DFT results

| formula | symmetry | system | theory | remark | result |
|---|---|---|---|---|---|
| HfGe₃O₈ | #10 | Ag(Ge) (site 2 of 2), 1 in 12 | DFT-r2SCAN | - | substitution energy 6.81 eV |
| Ba₄La₃YTe₈ | #166 | neutral Vac(Ba) (site 2 of 2), 32-atom cell, from the pure elements | DFT-r2SCAN | doubtful | formation energy 1.91 eV |